| formula | space group | functional | result |
|---|---|---|---|
| SrPtCuSb2 | P4/nmm | DFT-r2SCAN | unsigned quadrupole coupling constant (QCC) of Cu 4.45 MHz; Cu NQR frequency ν_NQR (highest line) 2.23 MHz |
| Eu3HgO | Pm-3m | r2SCAN+rVV10 | interband ε_2 at 0.5 eV 36; interband ε_2 at 0.75 eV 41; interband ε_2 at 1 eV 17; interband ε_2 at 1.25 eV 14; interband ε_2 at 1.5 eV 11; interband ε_2 at 2 eV 10 |
| MgPuF5 | C2/c | r2SCAN shifted to the HSE06 gap | index of refraction for b-polarized light (589 nm) 1.46; refractive index at 589 nm at 8° to the c axis 1.47; refractive index at 589 nm nearly normal to the bc plane 1.48 |
| Hf2ZrPt2 | P4/mbm | DFT-r2SCAN | colour parameter L* 80; color coordinate a* 0.00; CIELAB yellow-blue coordinate b* 4; colour coordinate C* (CIELAB) 4 |
| Rh7Ga3 | C2/m | DFT-r2SCAN | hyperbolic spectral bandwidth Δ(ħω) 0.00 eV; mean ε2 over 800–2500 nm (interband only, no Drude term) 64 |
| SrB2S4 | Cccm | DFT-r2SCAN | nearest-neighbour B–S distance 1.93 angstrom; nearest-neighbour Sr–S distance 3.09 angstrom |
| Mg2Ir2AgZn5 | P4/mbm | DFT-r2SCAN | ΔE_f -0.23 eV/atom |
| Sc2MoC2 | C2/c | DFT-r2SCAN | wavelength at the reflectance minimum 560 nm; dip reflectivity R_dip 33 % |
| Ca5YZn6 | Cmmm | DFT-r2SCAN | interband ε_2 at 3 eV 7.3; interband ε_2 at 5 eV 4.3 |
| Ag2FeF8 | P-3m1 | r2SCAN+U | volume 13.6 Å³/atom |
| Sc2(TeO3)3 | P63/m | DFT-r2SCAN | per-atom electron population of the occupied Sc(3d) states 1.2; band center ε_3d − E_VBM of occupied Sc states -2.49 eV; per-atom electron population of the occupied Te(5s) states 1.3; band center ε_5s − E_VBM of occupied Te states -7.50 eV; per-atom electron population of the occupied Te(5p) states 1.9; band center ε_5p − E_VBM of occupied Te states -3.58 eV |
| Y3Ag4InS8 | R-3m | DFT-HSE06 | calculated band gap in the presence of spin-orbit coupling 0.65 eV |
| Sc8RhIn3 | P63mc | DFT-r2SCAN | ρλ figure of merit along the worst transport axis 162 ×10⁻¹⁶ Ω m² |
| Sc4TeSe2 | Cmcm | DFT-r2SCAN | volume 22.2 Å³/atom |
| RaSrBiCmO6 | P-1 | DFT-r2SCAN | Cm 5f electron count per atom (filled states) 7.1; center of gravity of occupied Cm 5f states relative to the valence band edge E_v -1.07 eV; per-atom electron population of the occupied O(2p) states 5.0; band center ε_2p − E_VBM of occupied O states -2.63 eV |
| C4H7N8NaO3 | P-1 | r2SCAN+rVV10 shifted to the HSE06 gap | energy at which direct absorption first reaches 1 per micrometre 4.73 eV; calculated absorption onset energy minus bandgap 0.11 eV; energy at which direct absorption first reaches 10 per micrometre 4.73 eV; α_dir(589 nm) 0.00 per μm; ideal PCE at 0.5 μm absorber thickness (direct transitions only) 0.0 % |
| LaMgPt2Ge2 | P-3m1 | DFT-r2SCAN | ε_1 at 633 nm 0.52; imaginary part of the dielectric constant at a wavelength of 633 nm 10 |
| YIrSi | P4/nmm | DFT-r2SCAN | volume 18.9 Å³/atom |
| Sc5S6 | C2/m | DFT-r2SCAN | spectral reflectance R(λ) at 450 nm 15 %; spectral reflectance R(λ) at 550 nm 6 %; spectral reflectance R(λ) at 633 nm 19 %; spectral reflectance R(λ) at 650 nm 27 % |
| In3CrS6 | R3 | DFT-r2SCAN | CBM effective mass 1.30 m_0 |
| ScIrSi3 | I4mm | DFT-r2SCAN | total DOS at the Fermi energy calculated with SOC 0.27 per eV per atom; E_coh with spin-orbit coupling 5.52 eV/atom |
| Hg2BrF3 | C2/m | r2SCAN+rVV10 | nearest-neighbour Hg–F distance 2.14 angstrom; nearest-neighbour Hg–Br distance 2.50 angstrom |
| SrScSi4 | Pbam | DFT-r2SCAN | absorption cross section per particle volume (C_abs/V) for a small sphere immersed in water, 400 to 700 nm 20 μm²/μm³; absorption cross section per particle volume (C_abs/V) for a small sphere immersed in water, 700 to 1350 nm 5.4 μm²/μm³ |
| RbHgNpTe3 | Cmcm | r2SCAN+rVV10 | nearest-neighbour Hg–Te distance 2.79 angstrom; nearest-neighbour Np–Te distance 3.18 angstrom; nearest-neighbour Rb–Te distance 3.66 angstrom |
| YNi4Pd8 | I4/mmm | DFT-r2SCAN | mass density 10.2 g/cc |
| ScMnGa4 | Pmma | DFT-r2SCAN | per-atom electron population of the occupied Sc(3d) states 2.1; scandium 3d band centre (filled states only, Fermi level at zero) -2.17 eV; per-atom electron population of the occupied Mn(3d) states 5.6; manganese 3d band centre (filled states only, Fermi level at zero) -2.99 eV; per-atom electron population of the occupied Ga(4s) states 1.1; gallium 4s band centre (filled states only, Fermi level at zero) -6.59 eV |
| CaCo4As2 | P42/mnm | DFT-r2SCAN | electronic density of states at the Fermi level N(E_F) 0.70 per eV per atom |
| MgV4Ir5 | P4/mmm | DFT-r2SCAN | total DOS at the Fermi energy calculated with SOC 0.70 per eV per atom; E_coh with spin-orbit coupling 5.76 eV/atom |
| CsKWSe4 | P21/m | r2SCAN+rVV10 | E_above_hull 0.0 meV/atom; cohesive energy (E_coh) 3.98 eV/atom; mass density 4.76 g/cc; energy of formation including the spin-orbit interaction -0.990 eV/atom |
| Ca4CeN4 | C2/m | DFT-r2SCAN | DOS effective mass m_d* of the conduction band 0.51 m_0; electron effective density of states (Nc) at room temperature 9e+18 cm^-3; energy separation to the next conduction band 0.95 eV; hole effective mass 1.6 m_0; hole DOS mass m_dh 2.3 m_0; effective density of states in the valence band at room temperature 8.5e+19 cm^-3 |
| PuCoGa | P-62m | DFT-r2SCAN | μ_0M_s 0.97 T; spin polarisation P(E_F) 48 % |
| KNbMoO6 | P3 | r2SCAN shifted to the HSE06 gap | energy at which direct absorption first reaches 1 per micrometre 4.75 eV; calculated absorption onset energy minus bandgap 0.03 eV; energy at which direct absorption first reaches 10 per micrometre 4.80 eV; α_dir(589 nm) 0.00 per μm; ideal PCE at 0.5 μm absorber thickness (direct transitions only) 0.0 % |